We ran RPBE on diffusive transport of boron along the Σ3[1-10](111) symmetric tilt GB in tungsten (bcc) (remark: the same calculation in r2SCAN missed its lab check) and found that its energy change on segregation from the lowest-energy site in bulk W (negative if energetically favourable) is -3.23 eV.